{"compound": "AgIn intermetallic", "space_group": "Amm2, No. 38", "method": "SevenNet-l3i5 (machine-learned potential)", "ΔEf [eV/atom]": 0.01}
{"compound": "Sc2NiAs (scandium nickel arsenide)", "space_group": "Amm2, No. 38", "method": "DFT (LDA)", "V/N [Å³ per atom]": 16.6}